Simulation summary

Formula & Symmetry & Case & Theory & Result & measured \\
\hline
Sc$_2$Ni$_2$Te$_5$ & Cm, No. 8 & - & r2SCAN+rVV10 & formation energy -0.8 eV/atom & - \\
MnLaAsTe & Pmmn, No. 59 & start: HSE06 & spin-polarised G₀W₀@HSE06 & margin from the conduction edge up to the lowest empty d level by G0W0 from HSE06 1.04 eV & - \\
SiO$_2$ & Pbca, No. 61 & - & r²SCAN & formation energy -2.8 eV/atom & SiO2 (alpha quartz, P3121): formation enthalpy = -910.94 kJ/mol \\
MnCuOSe & P2$_1$/m, No. 11 & - & HSE06+D3 & formation energy -1.0 eV/atom & - \\
Cu$_5$Co$_3$Ca & P3m1, No. 156 & - & r²SCAN & volume 13 Å³/atom & - \\
TiAgO$_2$ & R$\bar{3}$m, No. 166 & - & r2SCAN+U & formation energy -2.2 eV/atom & - \\
MoInN$_2$ & P$\bar{3}$m1, No. 164 & - & r²SCAN & volume 13 Å³/atom & - \\
Cu$_2$SrO$_3$ & Cmmm, No. 65 & - & r2SCAN+U, by a search for non-collinear orders & net moment with spins free to turn 0.00 μB per formula unit & - \\